First-principles data

crystal & case & theory & paramagnet's gap by DMFT [eV] & paramagnet's largest lasting local moment along one axis by DMFT [μB] & largest instantaneous local moment along one axis by DMFT [μB] \\
\hline
columbite manganese(II) niobate & double counting: following, bands: r2scan, kelvin: 600 & r2SCAN+DMFT at 600 K with no U on the anions, paramagnetic & 2.25 & 4.71 & 4.74 \\